DFT results

[HSE06 hybrid DFT] ilmenite-type ZnTiO₃, Ag at the Ti position, substitution level 1/8: total magnetic moment per cell = 1 μ_B
[DFT (PBEsol)] rhombohedral K₄ZnSb₂ [R-3m]: E_form = -0.4 eV/atom
[r2SCAN meta-GGA] rhombohedral NaBi₂TaO₆ [R3], Mo at the Ta position, substitution level 1/4 (remark: doubtful: differences from other cells or methods may come from unequal k-meshes, smearings or other settings): highest spin moment of any atom = 0.505 μ_B
[DFT (PBEsol)] trigonal Hf₃NbAl₂C₂ [P3m1]: electronic density of states near the Fermi level (within about 0.4 eV) = 0.339 states/eV per atom